{"formula": "InBAsP", "sg": "Pmn21, #31", "xc": "PBEsol", "remark": "without LO-TO splitting", "highest optical phonon frequency at Γ [cm^-1]": 683}